First-principles data

## trigonal TiW₂ (P-3m1)
r2SCAN meta-GGA results
G: 86.1 GPa
Young's modulus: 231 GPa
lateral contraction ratio ν: 0.34
mass density: 14.4 g cm⁻³
bulk modulus (K): 238 GPa
universal anisotropy index (5G_V/GR + KV/KR − 6): 0.06

## monoclinic N₂O₃Zr₃ (Cm)
r2SCAN meta-GGA results
C11: 322 GPa
C12: 148 GPa
C13: 96.7 GPa
C22: 296 GPa
C23: 124 GPa
C33: 304 GPa

## monoclinic NPSe₂Y₄ (P2/m)
r2SCAN meta-GGA results
average QTAIM atomic volume of Y: 15.2 Å3
average QTAIM atomic volume of P: 28.8 Å3
average QTAIM atomic volume of N: 19.2 Å3
average QTAIM atomic volume of Se: 30.7 Å3

## SnGeVO6 (P42nm)
r2SCAN+U shifted to the HSE06 gap results
ordinary-ray index of refraction at a wavelength of 589 nm: 2.19
refractive index nc at 589 nm: 2.29

## monoclinic GaLa₂Ni (P2₁/m)
r2SCAN meta-GGA results
unscreened Drude plasma energy: 2.36 eV
unscreened plasma energy (minimum over polarisation directions): 1.71 eV
lowest plasmon excitation energy: 12.15 eV
LSPR quality factor −ε′/ε″ (λ = 633 nm): 0.11
percentage of solar radiation absorbed by an opaque slab: 41 %
visible light transmittance of a 10 nm film: 25 %

## monoclinic As₂BiP₃Sc₆ (C2/m)
r2SCAN meta-GGA results
Vzz at the Bi nucleus: 14.6 ×10²¹ V/m²
Bi-site field-gradient asymmetry parameter: 0.47
Bi quadrupolar coupling constant CQ (absolute value): 149 MHz
highest-frequency Bi NQR line: 24.3 MHz

## monoclinic HgNaS₂Tl (C2/m)
r2SCAN+rVV10 results
electron effective mass m*: 0.34 m_e

## orthorhombic AuBiO₃ (Pnma)
r2SCAN+rVV10 results
closest Au–O contact distance: 1.99 Å
closest Bi–O contact distance: 2.33 Å